A neutral Sb interstitial (Sb$_\text{i}$) in In$_{3}$Al$_{3}$As$_{4}$Sb$_{2}$ [#8] (36-atom cell, from the pure elements) was studied in vdW-DF3-opt1 (remark: doubtful: it includes the strain energy of another functional's geometry), where its E$_{form}$ equals 2.7 eV.

A neutral Ge interstitial in MgAl2GeN4 [Pm] (32-atom cell, from the pure elements) was studied in LDA (remark: doubtful: it includes the strain energy of another functional's geometry), where its E$_{form}$ equals 7.4 eV.

Within r²SCAN, a neutral vacancy on the Ge sublattice (VGe) (site 3 of 6) in Ge$_{3}$Si [#160] (72-atom cell, Ge-rich) (remark: doubtful) is found to have an E$_{form}$ of 2.9 eV.

Within r²SCAN, a neutral vacancy on the Pd sublattice (VPd) (next to 9 Pd and 3 Ti) in Ti$_{2}$Pd$_{5}$ [#2] (28-atom cell, Pd-rich) is found to have an E$_{form}$ of 1.7 eV.

Within r²SCAN+rVV10, a neutral vacancy on the H sublattice (VH) in SrH$_{2}$S$_{2}$ [#164] (45-atom cell, from the pure elements) is found to have an E$_{form}$ of 1.7 eV.

Within PBEsol+D3, a neutral vacancy on the Ga sublattice (VGa) (site 1 of 6) in InGa$_{6}$P$_{5}$As$_{2}$ [#160] (42-atom cell, from the pure elements) (remark: doubtful: it includes the strain energy of another functional's geometry) is found to have an E$_{form}$ of 4.4 eV.

A neutral Sn interstitial in Pb4Cd3SnSe8 [Pm] (32-atom cell, from the pure elements) was studied in MACE-MPA-0 (machine-learned potential) (remark: doubtful: a label or description may not fit the structure that was computed), where its E$_{form}$ equals 0.9 eV.

Within r²SCAN+SOC, a neutral Y-on-Cu antisite in Mg11YCu [C2/m] (52-atom cell, from the pure elements) (remark: doubtful: it includes the strain energy of another functional's geometry) is found to have an E$_{form}$ of 1.0 eV.

Within PET-OMAD-S (machine-learned potential), a neutral Ga vacancy (site 3 of 5) in InGa5As3Sb3 [Pmm2] (24-atom cell, from the pure elements) is found to have an E$_{form}$ of 1.7 eV.

A neutral O vacancy (site 4 of 4) in Rb4CuSi2O7 [P-1] (28-atom cell, from the pure elements) was studied in HSE, where its E$_{form}$ equals 4.9 eV.

Within HSE, a neutral vacancy on the In sublattice (VIn) (13-fold site) in Ag$_{4}$CuIn [#8] (36-atom cell, from the pure elements) (remark: doubtful: it includes the strain energy of another functional's geometry) is found to have an E$_{form}$ of 0.9 eV.

A neutral vacancy on the La sublattice (VLa) (8-fold site) in La$_{3}$In$_{3}$Ga [#2] (28-atom cell, from the pure elements) was studied in HSE (remark: doubtful: it includes the strain energy of another functional's geometry), where its E$_{form}$ equals 3.1 eV.

Within WC, a neutral Cl-on-N antisite (ClN) in Li$_{6}$NCl$_{3}$ [#164] (40-atom cell, from the pure elements) is found to have an E$_{form}$ of 2.0 eV.

Within HSE, a neutral Co-on-Cu antisite (CoCu) in NbCo$_{4}$Cu [#216] (24-atom cell, from the pure elements) (remark: doubtful: it includes the strain energy of another functional's geometry) is found to have an E$_{form}$ of -0.8 eV.

A neutral vacancy on the Zn sublattice (VZn) (9-fold site) in MgScZn$_{3}$ [#11] (40-atom cell, from the pure elements) was studied in SevenNet-l3i5 (machine-learned potential), where its E$_{form}$ equals 0.9 eV.

Within r²SCAN+rVV10, a neutral Co vacancy (8-fold site) in TiIr2Co3Al2 [P-4m2] (32-atom cell, from the pure elements) (remark: doubtful: it includes the strain energy of another functional's geometry) is found to have an E$_{form}$ of 1.8 eV.

A neutral Pt interstitial in Zr4PtSi [P4/mcc] (24-atom cell, from the pure elements) was studied in GAM (remark: doubtful: it includes the strain energy of another functional's geometry), where its E$_{form}$ equals 3.1 eV.

A neutral Si-on-Ge antisite in Si6C5Ge [C222] (48-atom cell, from the pure elements) was studied in PBEsol+D3(BJ) (remark: doubtful: it includes the strain energy of another functional's geometry), where its E$_{form}$ equals -0.2 eV.

Within r²SCAN+rVV10, a neutral vacancy on the Zn sublattice (VZn) (8-fold site) in Sr$_{3}$Zn$_{8}$Ga$_{3}$ [#2] (28-atom cell, from the pure elements) (remark: doubtful: a label or description may not fit the structure that was computed) is found to have an E$_{form}$ of 0.9 eV.

A neutral vacancy on the Sn sublattice (VSn) (next to 8 In and 4 Sn) in In$_{4}$Sn$_{5}$ [#139] (27-atom cell, In-rich) was studied in r²SCAN, where its E$_{form}$ equals 0.2 eV.

A neutral interstitial N atom (N$_\text{i}$) in Mg$_{2}$Au$_{4}$AgZn [#123] (32-atom cell, from the pure elements) was studied in GAM (remark: doubtful: it includes the strain energy of another functional's geometry), where its E$_{form}$ equals 3.6 eV.

Within r²SCAN+rVV10, a neutral Al vacancy in NbNi2Al [P63/mmc] (32-atom cell, from the pure elements) is found to have an E$_{form}$ of 3.5 eV.

Within GGA-PBEsol, a neutral vacancy on the N sublattice (VN) (site 1 of 8) in In$_{6}$GaAlN$_{8}$ [#6] (32-atom cell, from the pure elements) is found to have an E$_{form}$ of 2.1 eV.

A neutral vacancy on the Nb sublattice (VNb) (next to 12 Mn and 4 Nb) in Nb$_{3}$Mn$_{8}$Si [#156] (36-atom cell, from the pure elements) was studied in r²SCAN (remark: doubtful), where its E$_{form}$ equals 3.7 eV.

Within r²SCAN+D3(BJ), a neutral Cu-on-Hf antisite in Hf3PtCu2Zn3 [P31m] (27-atom cell, from the pure elements) (remark: doubtful: it includes the strain energy of another functional's geometry) is found to have an E$_{form}$ of 2.0 eV.

Within r²SCAN, a neutral B-on-N antisite (BN) in SrRh$_{2}$B$_{2}$N [#139] (30-atom cell, from the pure elements) is found to have an E$_{form}$ of 3.2 eV.

Within HSE, a neutral vacancy on the Zr sublattice (VZr) in Zr$_{2}$RhNiCu$_{2}$In$_{2}$ [#115] (32-atom cell, from the pure elements) (remark: doubtful: it includes the strain energy of another functional's geometry) is found to have an E$_{form}$ of 2.0 eV.

A neutral vacancy on the Co sublattice (VCo) (site 1 of 4) in TiTaCo$_{4}$Pt$_{2}$ [#25] (32-atom cell, from the pure elements) was studied in GGA-PBEsol, where its E$_{form}$ equals 2.1 eV.

Within r²SCAN, a neutral O vacancy in Ca2BiTaO6 [R-3] (30-atom cell, from the pure elements) (remark: doubtful: the cells may differ in a second way, such as a distortion that only some of them made, so their differences needn't come from the stated change) is found to have an E$_{form}$ of 4.5 eV.

Within r²SCAN, a neutral vacancy on the Pt sublattice (VPt) in ScPtPd$_{6}$ [#123] (32-atom cell, from the pure elements) is found to have an E$_{form}$ of 1.3 eV.

A neutral Sc-on-Mo antisite (ScMo) in CaSc$_{2}$MoO$_{6}$ [#146] (40-atom cell, from the pure elements) was studied in LDA (remark: doubtful: it includes the strain energy of another functional's geometry), where its E$_{form}$ equals -5.8 eV.

A neutral Si interstitial in Sn2Si9C [P3m1] (36-atom cell, from the pure elements) was studied in PET-MAD-S 1.6 (machine-learned potential), where its E$_{form}$ equals 2.5 eV.